Computed values

Crystal, Case, Functional, Remark, s-orbital spin population in the atom's PAW sphere [electrons], l = 1 projected spin population in the atom's PAW augmentation sphere [electrons]
amorphous phase of InGaZnO4 (270 K/ps quench), "O atom (neighbours Ga at 1.85 Å (which has 4 O), In at 2.11 Å (5 O), In at 2.21 Å (6 O); 2.43 Å from the defect) at interstitial H (charge 0; as H on metal; nearest metals Zn at 1.7 Å, In at 2.1 Å, Ga at 2.7 Å, Zn at 2.8 Å and Ga at 3.0 Å)", LAK on r2SCAN geometries, a learned potential made the glass; the structure isn't a minimum in HSE06; this form is never the stable one in HSE06, 0.004, 0.145